LDA on r2SCAN+rVV10 geometries gives a shorted capacitor of wurtzite Al0.67Sc0.33N (0001) between Mo(110) electrodes (8 cation planes thick, ordered alloy with zigzag chains of the rarer cation, bcc Mo strained to fit the film, single domain, with Ga in place of all the outermost cations at its top interface) (remark: not checked against measurements; an interface reacted) a difference between the polarities in the two interfaces' mean electron barrier (polarized up minus down) of 0.38 eV and an energy difference between the polarities (polarized up minus down) of -0.62 J/m².